Within r2SCAN+rVV10, a top Al atom (originally bonded to 5 F) carrying 1 TMEDA (TMEDA = tetramethylethylenediamine) on (11-20) surface of α-AlF3 (1.39 nm² cell) is found to have a QTAIM charge of the Al atom of 2.63 e, a Q_Bader(ligands, total) of 0.12 e, an outward displacement Δz of the aluminum atom of 0.24 Å, a shortest Al–surface bond length of 1.80 Å and a number of surface bonds retained by the Al atom of 4.